Calculated properties

- Ta3W (Immm): DFT-r2SCAN density of electronic states g(E) within roughly 0.2 eV on either side of the Fermi level 0.881 states/eV per atom, mean carrier speed at the Fermi energy 5.181 10⁵ m/s, Hill-averaged shear modulus GH 83.53 GPa, E_VRH 223.2 GPa, VRH Poisson's ratio 0.336, speed of sound (longitudinal, polycrystalline) 4.421 km/s
- tetragonal Ni3AlS4 (I-42m, tetragonal): DFT-PBEsol density of electronic states g(E) within roughly 0.2 eV on either side of the Fermi level 0.828 states/eV per atom